Computed values

clean Si0.5Ge0.5(001)-2×1, strained to the lattice of Si (−2.0%), reaction PH3(g) → PH2* + H* (dissociative adsorption; PH2 goes to the Si atom and H to the Ge atom) at the two atoms of one dimer (bare Si and bare Ge), 2.36 nm² cell by r2SCAN+rVV10 (remark: one random arrangement of the alloy) → transition-state interatomic distance of the P–Si bond made in the reaction 2.27 Å, transition-state interatomic distance of the H–Ge bond made in the reaction 1.95 Å, d(P–H) at the TS (bond cleaved) 1.64 Å, lower limit of the transition-state imaginary frequency 894 cm-1